Calculated properties

* CuCdAlTe3 (Cm): derived from the RPA on the volume (on r2SCAN's orbitals) RPA mass density 5.471 g/cm3
* Rb₄H₄Te₂O₁₀·10H₂O (P1̄): derived from the RPA on the volume (on r2SCAN's orbitals) RPA mass density 2.938 g/cm3
* Mo2TeSe3 (P3m1): derived from the RPA on the volume (on r2SCAN's orbitals) RPA mass density 7.10 g/cm3
* BaMgO₂ (P3₁21): derived from the RPA on the volume (on r2SCAN's orbitals) RPA mass density 4.737 g/cm3